Simulation summary

GGA-PBE run on In2Sc3N5 [R-3m] finished: computed bandgap energy = 0.7 eV